Computed values

We ran BEEF-vdW on KAu₂PSe₄ [I222] (at a pressure of 3 GPa) and found that its calculated direct band gap is 0.635 eV. We ran HISS on RaCd₂As₂ [P3̄m1] and found that its cell volume per atom is 28.5 Å³ per atom. When AgCuSb [F4̄3m] (biaxial ε∥ = -4.5%, (001) plane) is calculated with DFT (PBEsol) (remark: doubtful), the strain energy is 22.74 meV per atom. When PbZn₃SeTe₃ [Pmm2] is calculated with EV93, the one-third of the trace of the high-frequency dielectric tensor is 7.971 and the direction-averaged n(0) is 2.823.